We ran transition-state theory on HSE06-D3(BJ)//r²SCAN+rVV10 on the reaction O-[C3H9Si]* + HfCp2Cl2 → O-Hf(C5H5)2Cl* + [C3H9Si]Cl (HfCp2Cl2 = dichlorobis(cyclopentadienyl)hafnium) at a full inhibitor layer of (dimethylamino)trimethylsilane (bound by SiMe3(NMe2) + H* → SiC3H9* + C2H7N; 2.8 per nm²) on amorphous SiO2 film surface with an areal OH density of 4.1/nm² (1.45 nm² cell, gas at 10 Pa) (remark: not checked against measurements; a higher saddle may lie on the way; one patch of a glass that a learned potential made; the slab has a lower form; with estimated vibrations) and found that its base-10 logarithm of the per-site net rate in s⁻¹ at 150 °C, assuming no competing reactions is -29.3, its base-10 logarithm of the per-site net rate in s⁻¹ at 250 °C, assuming no competing reactions is -24.3 and its base-10 logarithm of the per-site net rate in s⁻¹ at 350 °C, assuming no competing reactions is -20.9.